First-principles data

## Ba3SrGa4Si4 in No. 187, under uniaxial strain of -2.25% in the [0001] direction
PET-MAD-S 1.6 (machine-learned potential) results
E(ε) − E(0): 3.621 meV atom⁻¹
uniaxial tensile stress (negative in compression): -1.985 GPa

## SrCa3S4 in P4/mmm, -1.5% uniaxial strain along [110]
r2SCAN+D3(BJ) results
E(ε) − E(0): 2.382 meV atom⁻¹
uniaxial tensile stress (negative in compression): -2.194 GPa

## RbNaMgO2 in C2/c, +1.5% biaxial strain in the (001) plane
PBEsol results
E(ε) − E(0): 2.059 meV atom⁻¹
average of the two in-plane principal stresses (tension taken as positive): 1.358 GPa

## Ca3SeC3 in P-6m2, -0.75% uniaxial strain along [0001]
SevenNet-l3i5 (machine-learned potential) results
E(ε) − E(0): 0.353 meV atom⁻¹
uniaxial tensile stress (negative in compression): -0.787 GPa

## In5GaP4Sb2 in No. 21, +1% strain along [010], no Poisson relaxation
r2SCAN results
E(ε) − E(0): 0.743 meV atom⁻¹
uniaxial tensile stress (negative in compression): 0.861 GPa

## ilmenite-type lithium metaniobate, [1-100]–[11-20] shear strain: +4.5%
r2SCAN results
E(ε) − E(0): 4.033 meV atom⁻¹
τ_shear: 2.560 GPa

## L12 Pd3Sn in Pm-3m, +0.75% biaxial strain in the (111) plane
PBEsol results
E(ε) − E(0): 1.630 meV atom⁻¹
average of the two in-plane principal stresses (tension taken as positive): 2.198 GPa

## beta-dimagnesium silicide, under uniaxial strain of -1.2% in the [001] direction
r2SCAN results
E(ε) − E(0): 1.174 meV atom⁻¹
uniaxial tensile stress (negative in compression): -1.489 GPa